{"formula": "SiC", "sg": "Pbam", "case": "neutral Si vacancy, Si-rich", "xc": "r2SCAN", "energy of formation [eV]": 7.10}
{"formula": "BeCs₂SiTe₄", "sg": "C2", "case": "neutral Si vacancy, Si-rich", "xc": "r2SCAN", "energy of formation [eV]": 1.72}
{"formula": "NiZnGeO₄", "sg": "P4₁22", "case": "neutral O vacancy, O-rich", "xc": "r2SCAN+U", "energy of formation [eV]": 5.01}
{"formula": "Gd2Si2O7", "sg": "P21/c", "case": "neutral O vacancy, O-rich", "xc": "r2SCAN", "energy of formation [eV]": 5.70}